Computed values

Crystal & Space group & Theory & Remark & Result \\
\hline
Ti$_{4}$CoNi$_{7}$ & P2/m & DFT (r2SCAN) & - & mean distance from Co to its 6 nearest neighbours 2.351 Å; mean distance from Ni to its 6 nearest neighbours 2.346 Å \\
Au$_{3}$Co$_{2}$NiO$_{6}$ & C2/m & DFT (r2SCAN) & not the ground state & mean distance from Co to its 6 nearest neighbours 1.917 Å; mean distance from Ni to its 6 nearest neighbours 1.987 Å \\
ScMnFe$_{2}$Co$_{2}$ & Imm2 & DFT (r2SCAN) & - & mean distance from Co to its 6 nearest neighbours 2.417 Å \\